DFT (r2SCAN) predicts that orthorhombic Mg3HfZr2Ni6 (#71) has a volume per atom of 14.9 Å3/atom.
DFT (PBEsol) predicts that L21 GdPd2In (+2% (001) biaxial strain, out-of-plane dimension fixed) has an avg. NN distance r_NN of 2.953 Å, a shortest In nearest-neighbour distance of 2.953 Å and a distance from In to its farthest first-shell neighbor of 2.953 Å.